Compound	Space group	Case	Theory	Result
Ag$_{2}$GaSnSr	Imm2, #44	119Sn Mössbauer spectrum	r2SCAN	Sn IS vs. CaSnO$_{3}$ or SnO$_{2}$ 1.96 mm/s; quadrupole splitting ΔE$_{Q}$ of Sn 0.65 mm/s; tin electric field gradient (V$_{zz}$) -7.56 ×10²¹ V/m²; EFG asymmetry parameter η at the Sn site 0.48
Sr2GaSnS5	Cmc21	119Sn Mössbauer spectrum	r2SCAN	Sn IS vs. CaSnO$_{3}$ or SnO$_{2}$ 2.67 mm/s; quadrupole splitting ΔE$_{Q}$ of Sn 0.44 mm/s; tin electric field gradient (V$_{zz}$) -5.16 ×10²¹ V/m²; EFG asymmetry parameter η at the Sn site 0.39
BaF$_{6}$Sn	R$\bar{3}$, #148	119Sn Mössbauer spectrum	r2SCAN	Sn IS vs. CaSnO$_{3}$ or SnO$_{2}$ -0.27 mm/s; quadrupole splitting ΔE$_{Q}$ of Sn 0.41 mm/s; tin electric field gradient (V$_{zz}$) -4.90 ×10²¹ V/m²; EFG asymmetry parameter η at the Sn site 0.00
Nb$_{2}$PtSn	P4/mmm, #123	119Sn Mössbauer spectrum	r2SCAN	Sn IS vs. CaSnO$_{3}$ or SnO$_{2}$ 1.36 mm/s; quadrupole splitting ΔE$_{Q}$ of Sn 1.00 mm/s; tin electric field gradient (V$_{zz}$) -12.1 ×10²¹ V/m²; EFG asymmetry parameter η at the Sn site 0.00
Ba$_{2}$GaSn	P2$_{1}$/m, #11	119Sn Mössbauer spectrum	r2SCAN	Sn IS vs. CaSnO$_{3}$ or SnO$_{2}$ 1.95 mm/s; quadrupole splitting ΔE$_{Q}$ of Sn 0.98 mm/s; tin electric field gradient (V$_{zz}$) -10.4 ×10²¹ V/m²; EFG asymmetry parameter η at the Sn site 0.91
IrLa$_{3}$Pd$_{2}$Sn$_{3}$	P$\bar{6}$2m, #189	119Sn Mössbauer spectrum	r2SCAN	Sn IS vs. CaSnO$_{3}$ or SnO$_{2}$ 1.76 mm/s; quadrupole splitting ΔE$_{Q}$ of Sn -0.73 mm/s; tin electric field gradient (V$_{zz}$) 8.32 ×10²¹ V/m²; EFG asymmetry parameter η at the Sn site 0.57
CoSn$_{2}$Y$_{8}$	C2/m, #12	119Sn Mössbauer spectrum	r2SCAN	Sn IS vs. CaSnO$_{3}$ or SnO$_{2}$ 1.77 mm/s; quadrupole splitting ΔE$_{Q}$ of Sn -1.01 mm/s; tin electric field gradient (V$_{zz}$) 11.1 ×10²¹ V/m²; EFG asymmetry parameter η at the Sn site 0.77
CrMnRuSn	F$\bar{4}$3m, #216	119Sn Mössbauer spectrum	r2SCAN	Sn IS vs. CaSnO$_{3}$ or SnO$_{2}$ 1.36 mm/s; quadrupole splitting ΔE$_{Q}$ of Sn 0.00 mm/s